Zr$_2$TaRu$_5$Si$_2$ (No. 127), dilute Ba solute by DFT-r2SCAN (remark: it replaces Zr) => heat of solution at saturation 2.83 eV, change of volume 12.0 Å³ per solute atom
CaCu$_2$GaF$_8$ (No. 12), (010) face, top layer 2 F, then CaCu$_2$GaF$_4$ by DFT-r2SCAN => outer atoms move out from slab middle (F) 0.00 Å
CuGaTeSe (I212121), (110) surface, ending in CuGaSe2 over CuGaTe2, from the bulk band edges by DFT-HSE06 => ionization energy 5.38 eV
BaBi$_3$ (No. 221), (110) face, top layer BaBi, then 2 Bi by r2SCAN+rVV10 => work function 2.94 eV
Np2Co2In (P4/mbm), (110) surface, ending in half a plane of In over Np by DFT-r2SCAN => outer atoms move out from slab middle (In) 0.01 Å
WO3 (P21/c), interstitial Mg by r2SCAN with HSE06 band edges (remark: further charges may be stable) => transition level above valence band (+2/+1) 3.02 eV, transition level below conduction band (+2/+1) 0.06 eV, transition level below conduction band (+1/0) 0.02 eV
LaZrNi$_2$Ge$_2$ (No. 164), (0001) face, top layer La, then Ge by DFT-r2SCAN => work function 3.26 eV
PtAuSe$_4$ (No. 12) by r2SCAN+rVV10 => layer thickness between outermost nuclei 2.85 Å, layer strain when freed -2.5 %, layer spacing in the crystal 4.89 Å, shortest contact between layers 2.87 Å